First-principles data

MgPtO3 (space group P6322)
functional: HSE
theoretical bandgap: 3.57 eV

CsNaSe (space group P4/nmm)
functional: HSE
theoretical bandgap: 3.10 eV

Au2CsSb (space group P4/nmm)
functional: HSE
theoretical bandgap: 0.85 eV

CuLiCl4 (space group P-1)
functional: r2SCAN+rVV10
theoretical bandgap: 0.09 eV

ScNiLiS3 (space group P6322)
functional: r2SCAN+rVV10
theoretical bandgap: 1.29 eV

VLiSiO5 (space group P21/m)
functional: r2SCAN+U
theoretical bandgap: 2.32 eV

KF (space group F-43m)
functional: r²SCAN
theoretical bandgap: 5.74 eV
measured: KF (Fm-3m): band gap = 11.0 eV

Ca4Ba2Br9Cl3 (space group Pm)
functional: GGA-PBE
theoretical bandgap: 4.79 eV

RbAg5Se3 (space group P4/nbm)
functional: HSE
theoretical bandgap: 0.00 eV

Mo3KTe3 (space group P63/m)
functional: HSE
theoretical bandgap: 0.00 eV

LiSc5S8 (space group C2/m)
functional: HSE
theoretical bandgap: 1.46 eV

AuCsTeO5 (space group C2/m)
functional: HSE
theoretical bandgap: 4.06 eV

ZnMgS2 (space group I-42d)
functional: HSE
theoretical bandgap: 3.94 eV

Os3YSrSi3 (space group P4/nmm)
functional: r²SCAN
theoretical bandgap: 0.00 eV

PdPb2Br6 (space group P21/c)
functional: HSE
theoretical bandgap: 2.71 eV

AuCl (space group P42/ncm)
functional: HSE
theoretical bandgap: 2.97 eV

In3Rb2 (space group I4/mmm)
functional: HSE
theoretical bandgap: 0.45 eV

stannite InZn2CuS4
functional: HSE
theoretical bandgap: 2.09 eV

MgSO4 (space group Pc)
functional: GGA-PBE
theoretical bandgap: 5.41 eV

CuTlTe (space group Pnma)
functional: r2SCAN+rVV10
theoretical bandgap: 0.29 eV

LiMnC2O6 (space group P2/c)
functional: r2SCAN+U
theoretical bandgap: 1.29 eV

Hg5Sr4O8I2 (space group C2/m)
functional: HSE
theoretical bandgap: 2.45 eV

Cu2AsP3 (space group P-1)
functional: HSE
theoretical bandgap: 1.28 eV

Ba3LaFeO5 (space group R3m)
functional: r2SCAN+U
theoretical bandgap: 0.63 eV